Simulation summary

At the PBEsol level, Au3Sc3S3Te2Se (space group Cm, monoclinic) shows a mean distance between the scandium site and the 4 closest atoms of 2.612 angstrom.